Computed values

Within GGA-PBEsol, LaScHf2O7 [C2] is found to have an average of the 6 shortest interatomic distances from the La site of 2.400 Å.